DFT results

wurtzite ZnO (P63mc); r²SCAN; largest shell's share at the valence band's top: 74 %; largest shell's share at the conduction band's bottom: 8 %